Computed values

Formula	Symmetry	Theory	Result
Ba2SrGa2Si2	Immm, #71	r²SCAN	main component Vzz of the EFG tensor at Si 1.57 ×10²¹ V/m²; EFG asymmetry parameter η at the Si site 0.98
MnGa2Se2S2	C2	HSE	calculated electronic band gap 3.1 eV